Simulation summary

Calculations on monoclinic SrMg$_2$Sb$_2$ (#12) with PET-OMAD-S (machine-learned potential) yield an elastic Debye temperature θ$_D$ of 260.3 K.

With r²SCAN, we obtain for WVN2 (P-6m2) an elastic Debye temperature θ$_D$ of 709.7 K.

Calculations on BaMg2As2 (C2/m) with GGA-PBEsol yield an elastic Debye temperature θ$_D$ of 318.1 K.

Calculations on tetragonal GaBP$_2$ (#115) with GGA-PBEsol yield an elastic Debye temperature θ$_D$ of 618.8 K.

Calculations on LuAu2 (I4/mmm) with GGA-PBEsol yield an elastic Debye temperature θ$_D$ of 217.1 K.

Calculations on trigonal ScInGaN$_3$ (#156) with GGA-PBE yield an elastic Debye temperature θ$_D$ of 592.1 K.

With GGA-PBEsol, we obtain for trigonal In$_2$ScN$_3$ (#164) an elastic Debye temperature θ$_D$ of 561.3 K.

With GGA-PBEsol, we obtain for TiCuAl (I4mm) an elastic Debye temperature θ$_D$ of 486.2 K.